At the r2SCAN0 level, Au4 O4 Si1 in P4_2/n shows a calculated energy band gap of 2.7 eV.
At the DFT (LDA) level, Bi substituting for As (site 2 of 2) in In7P2As2Sb3 in Cm (1 in 6) (remark: doubtful: it includes the strain energy of another functional's geometry) shows a substitution energy of 0.5 eV.